According to optB88-vdW, monoclinic K2CP2 (C2/m, No. 12) has an average volume per atom of 28 A^3/atom.

At the DFT-r2SCAN level, monoclinic Nb2InO6 (C2/m, No. 12) (external pressure of 8 GPa) shows an a-axis length of 9.873 Å, a cell parameter along the b axis of 3.739 Å, a c of 6.797 Å, a calculated density of 5.872 g/cm^3, a mean nearest-neighbor separation of 1.918 Å and a distance from niobium to the closest atom in its first coordination shell of 1.875 Å.

According to DFT-r2SCAN, VAu2 (Cmcm) (remark: doubtful: the cells may differ in a second way, such as a distortion that only some of them made, so their differences needn't come from the stated change) has an electronic density of states near the Fermi level (within about 0.4 eV) of 0.592 states/eV per atom.

According to N12, hexagonal Ni6CuGe (P-6m2, No. 187) (+3% uniaxial deformation along [1-100], cell otherwise fixed) has a total magnetic moment per atom of 0.1 μB/atom.

According to DFT-PBEsol, tetragonal Al2RuCu2 (I4/mmm, No. 139) has an average volume per atom of 13 A^3/atom.

At the MS-PBEl level, orthorhombic Cr2ZrTi2CO4 (Imm2, No. 44) (at the lattice parameters of Cr2ZrTi2CN4) (remark: doubtful) shows a total magnetic moment per atom of 0.6 μB/atom.

According to DFT-PBEsol, orthorhombic Y2TaNbO8 (Pnc2, No. 30) (external pressure of 12 GPa) has an average volume per atom of 12 A^3/atom.

According to DFT-PBEsol, rhombohedral Hf2GaC (R3m, No. 160) (external pressure of 6 GPa) has an average band velocity magnitude at E_F of 5.768 10⁵ m/s.